We ran r2SCAN+rVV10 on monoclinic Ag₂TeSe₂ (space group C2/m) and found that its width of the hyperbolic range of photon energy is 0.00 eV, its chroma C* is 4, its lightness L* is 73.7, its redness a* is -2, its yellowness b* is -4 and its least plasma energy over polarisations is 1.92 eV.
We ran r2SCAN on orthorhombic Y₃Rh₆Ga₅(011) surface (space group Pmmn) and found that its surface energy is 1.41 J/m2.
We ran Boltzmann equation in the hybrid HSE06 on half-Heusler ZrRhSb and found that its share of the lattice thermal conductivity that is tunnelling between modes at 300 K by the Boltzmann equation in HSE06 is 0.26 %, its ratio of the best direction's lattice thermal conductivity to the worst's at 300 K by the Boltzmann equation in HSE06 is 1.00, its lattice thermal conductivity in its worst direction at 300 K by the Boltzmann equation in HSE06 is 22.26 W/(m K), its mean width of the phonons, as a share of their frequency, at 300 K by the Boltzmann equation in HSE06 is 0.29 % and its mean lattice thermal conductivity in HSE06 at 300 K is 22.26 W/(m K).
We ran r2SCAN on orthorhombic Ag₃PbF₆(021) surface (space group Cmmm) and found that its ionization energy is 5.65 eV.
We ran r2SCANh on monoclinic Sr₅Ta₂O₁₀ (space group P2₁) (remark: without LO-TO splitting) and found that its highest zone-center phonon frequency is 815 cm-1.
We ran r2SCAN+rVV10 on rhombohedral Bi₂Sb₂Te₃(101̄7) surface (space group R3̄m) and found that its work function is 4.32 eV.
When orthorhombic Nb₁₃Pd₃(011) surface (space group Amm2) is calculated with r2SCAN, the surface energy is 2.11 J/m2.
When orthorhombic Sc₂Ir₃Al (space group Cmmm) is calculated with r2SCAN, the phonon-limited resistivity at 300 K is 4.9 μΩ cm.
We ran G0W0 from r2SCAN (with r2SCAN's spin-orbit coupling added) on ScInTe3 (space group R3m) and found that its computed least direct gap by G0W0 with spin-orbit coupling is 1.28 eV and its computed excess of the least direct gap over the band gap by G0W0 with spin-orbit coupling is 0.00 eV.
We ran r2SCAN on orthorhombic La₂YIr (space group Pnma) and found that its width of the hyperbolic range of photon energy is 0.00 eV, its chroma C* is 7, its lightness L* is 78, its redness a* is 2, its yellowness b* is 7 and its least plasma energy over polarisations is 1.90 eV.
When Ti6ON (space group P-31c) is calculated with r2SCAN, the product of λ and the phonons' mean square energy in r2SCAN, with any correction for spin-orbit coupling is 311 meV² and the logarithmic mean energy of the phonons that couple in r2SCAN, with any correction for spin-orbit coupling is 29.3 meV.
When hexagonal Sc₂AsSe (space group P6₃/mmc) is calculated with linear response in r2SCAN, the electron-phonon coupling λ in r2SCAN is 0.28.
We ran r2SCAN's bands fitted to HSE06's (with spin-orbit coupling) on hexagonal trilithium arsenide (space group P6₃/mmc) and found that its band gap of the bands used, in HSE06 with spin-orbit coupling is 0.91 eV.
When rhombohedral Y₂CTe (space group R3̄m) (temperature: 300) is calculated with Boltzmann equation in the hybrid HSE06 (remark: without scattering by electrons; metallic, and in good metals electrons carry most of the heat; the lattice part leaves out scattering by electrons, so may be too high), the mean lattice thermal conductivity in HSE06 at 300 K is 5.95 W/(m K), the lattice thermal conductivity in its worst direction at 300 K by the Boltzmann equation in HSE06 is 5.33 W/(m K) and the ratio of the best direction's lattice thermal conductivity to the worst's at 300 K by the Boltzmann equation in HSE06 is 1.35.
We ran r2SCAN on rhombohedral Zr₈O₃N₂ (space group R3̄m) and found that its phonon-limited resistivity at 300 K is 118.1 μΩ cm.
We ran HSE06 on Cd3BeTe4 (space group P-43m) and found that its computed least direct gap is 2.09 eV and its computed band gap with spin-orbit coupling is 1.79 eV.
We ran r2SCAN on tetragonal praseodymium vanadate (space group I4₁/amd) and found that its lattice thermal conductivity in its best direction at 300 K by the Boltzmann equation in r2SCAN is 11.17 W/(m K).
We ran r2SCAN+U on CuCo2O4 (space group I41/amd) and found that its formation energy is -1.10 eV/atom.
When Tm₂MgSe₄ spinel is calculated with r2SCAN+rVV10 (remark: 4f moments left out), the net magnetic moment is 0.00 μB/atom.
We ran r2SCAN on W6Mo (space group R-3) and found that its volume is 15.8 Å³/atom.
We ran r2SCAN, of the electrons alone, at long wavelengths on cubic pyrochlore yttrium digermanate and found that its birefringence is 0.000 and its refractive index is 2.022. In experiments on Y2Ge2O7 (P41212), the refractive index is 1.84.
When cubic Pr₄GaSe₃ (space group Pm3̄m) is calculated with r2SCAN, the formation energy is -1.82 eV/atom.
When trigonal Cs₃Tl(SO₄)₂ (space group P3̄m1) is calculated with r2SCAN, the net magnetic moment is 0.00 μB/atom.
When monoclinic Ag₂GaAlSe₂S₂ (space group C2) is calculated with r2SCAN, the lattice thermal conductivity along a at 300 K by the Boltzmann equation in r2SCAN is 0.66 W/(m K), the lattice thermal conductivity along b at 300 K by the Boltzmann equation in r2SCAN is 0.48 W/(m K), the lattice thermal conductivity along c at 300 K by the Boltzmann equation in r2SCAN is 0.72 W/(m K), the free path beyond which half of the heat is carried at 300 K by the Boltzmann equation in r2SCAN is 3.4 nm, the mean lattice thermal conductivity with one isotope of each element at 300 K by the Boltzmann equation in r2SCAN is 0.58 W/(m K) and the share of the heat-carrying phonons' scattering that is by four-phonon collisions at 300 K by the Boltzmann equation in r2SCAN is 24.3 %.
We ran r2SCAN+U on MgCo2Mn2O8 (space group Imm2) and found that its shear modulus is 74 GPa and its Young's modulus is 191 GPa.
We ran HSE06 on orthorhombic SrCaGe (space group Pnma) and found that its computed band gap is 0.87 eV.
When rhombohedral Nb₃Mo₃SnGe (space group R3) is calculated with r2SCAN, the shear modulus is 107 GPa and the Young's modulus is 274 GPa.
When the (001) surface of CeHf7O16 (space group P1) is calculated with r2SCAN, the surface energy is 1.51 J/m2.
We ran r2SCAN on the (0001) surface of YMgPd (space group P-62m) and found that its surface energy is 1.13 J/m2.
When tetragonal Ta₄Ru (space group I4/m) is calculated with Ziman's formula (on r2SCAN's electron-phonon coupling, with PBEsol's spin-orbit correction), the rise of the phonon-limited resistivity with temperature at 300 K in r2SCAN, with any correction for spin-orbit coupling is 0.359 % per K.
When monoclinic Ca₂Cu₂HfS₅ (space group C2/m) is calculated with r2SCAN, the volume is 19.3 Å³/atom.
We ran r2SCAN+rVV10 on In6Se7 (space group P21/m) and found that its density is 6.16 g/cm³, its energy above competing phases is 16 meV/atom and its cohesive energy is 3.32 eV/atom.